First-principles data

IrSb₂ in P2₁/c / HSE / complexity factor of the holes in HSE06: 4.6 / hole mass in HSE06, in the lightest direction: 0.18 mₑ / hole mass in HSE06, in the heaviest direction: 0.90 mₑ / least vertical distance from the holes' band to the next, near its edge, in HSE06: 0.44 eV / assured complexity factor of the holes in HSE06: 3.1 / assured density-of-states mass of the holes in HSE06: 0.76 mₑ
BaCaTe4 in P4/nbm / HSE / complexity factor of the holes in HSE06: 1.5 / hole mass in HSE06, in the lightest direction: 0.26 mₑ / hole mass in HSE06, in the heaviest direction: 1.71 mₑ / least vertical distance from the holes' band to the next, near its edge, in HSE06: 0.40 eV / assured complexity factor of the holes in HSE06: 1.5 / assured density-of-states mass of the holes in HSE06: 0.46 mₑ
calcium monophosphide in P-62m / HSE / complexity factor of the holes in HSE06: 1.2 / hole mass in HSE06, in the lightest direction: 0.37 mₑ / hole mass in HSE06, in the heaviest direction: 0.64 mₑ / least vertical distance from the holes' band to the next, near its edge, in HSE06: 0.04 eV / assured complexity factor of the holes in HSE06: 1.2 / assured density-of-states mass of the holes in HSE06: 0.58 mₑ
In₂GeTe in I-42d / HSE / complexity factor of the holes in HSE06: 0.7 / hole mass in HSE06, in the lightest direction: 0.37 mₑ / hole mass in HSE06, in the heaviest direction: 0.43 mₑ / least vertical distance from the holes' band to the next, near its edge, in HSE06: 0.07 eV / assured complexity factor of the holes in HSE06: 0.7 / assured density-of-states mass of the holes in HSE06: 0.30 mₑ
SrCd₂P₂ in P-3m1 / HSE / complexity factor of the holes in HSE06: 1.1 / hole mass in HSE06, in the lightest direction: 0.41 mₑ / hole mass in HSE06, in the heaviest direction: 0.69 mₑ / least vertical distance from the holes' band to the next, near its edge, in HSE06: 0.04 eV / assured complexity factor of the holes in HSE06: 1.1 / assured density-of-states mass of the holes in HSE06: 0.52 mₑ
Ag2CdGeTe2Se2 in C2 / HSE / complexity factor of the holes in HSE06: 1.0 / hole mass in HSE06, in the lightest direction: 0.37 mₑ / hole mass in HSE06, in the heaviest direction: 0.93 mₑ / least vertical distance from the holes' band to the next, near its edge, in HSE06: 0.09 eV / assured complexity factor of the holes in HSE06: 1.0 / assured density-of-states mass of the holes in HSE06: 0.50 mₑ
HgCd₂Se₂S in Cmc2₁ / HSE / complexity factor of the holes in HSE06: 1.0 / hole mass in HSE06, in the lightest direction: 0.73 mₑ / hole mass in HSE06, in the heaviest direction: 1.00 mₑ / least vertical distance from the holes' band to the next, near its edge, in HSE06: 0.03 eV / assured complexity factor of the holes in HSE06: 1.0 / assured density-of-states mass of the holes in HSE06: 0.89 mₑ
Ag2MgSiTe4 in I-42m / HSE / complexity factor of the holes in HSE06: 0.7 / hole mass in HSE06, in the lightest direction: 0.45 mₑ / hole mass in HSE06, in the heaviest direction: 0.60 mₑ / least vertical distance from the holes' band to the next, near its edge, in HSE06: 0.11 eV / assured complexity factor of the holes in HSE06: 0.7 / assured density-of-states mass of the holes in HSE06: 0.40 mₑ
half-Heusler NbRuSb / HSE / complexity factor of the holes in HSE06: 5.1 / hole mass in HSE06, in the lightest direction: 0.69 mₑ / hole mass in HSE06, in the heaviest direction: 0.69 mₑ / least vertical distance from the holes' band to the next, near its edge, in HSE06: 0.02 eV / assured complexity factor of the holes in HSE06: 5.1 / assured density-of-states mass of the holes in HSE06: 2.03 mₑ
BaGa₂As₂ in P2₁/c / HSE / complexity factor of the holes in HSE06: 4.1 / hole mass in HSE06, in the lightest direction: 0.44 mₑ / hole mass in HSE06, in the heaviest direction: 0.96 mₑ / least vertical distance from the holes' band to the next, near its edge, in HSE06: 0.07 eV / assured complexity factor of the holes in HSE06: 4.1 / assured density-of-states mass of the holes in HSE06: 1.50 mₑ
MgBeTe2 in I-42d / HSE / complexity factor of the holes in HSE06: 1.1 / hole mass in HSE06, in the lightest direction: 0.58 mₑ / hole mass in HSE06, in the heaviest direction: 0.65 mₑ / least vertical distance from the holes' band to the next, near its edge, in HSE06: 0.01 eV / assured complexity factor of the holes in HSE06: 1.1 / assured density-of-states mass of the holes in HSE06: 0.68 mₑ
AgIn3As2Se2 in P-4m2 / HSE / complexity factor of the holes in HSE06: 0.6 / hole mass in HSE06, in the lightest direction: 0.53 mₑ / hole mass in HSE06, in the heaviest direction: 0.87 mₑ / least vertical distance from the holes' band to the next, near its edge, in HSE06: 0.08 eV / assured complexity factor of the holes in HSE06: 0.6 / assured density-of-states mass of the holes in HSE06: 0.45 mₑ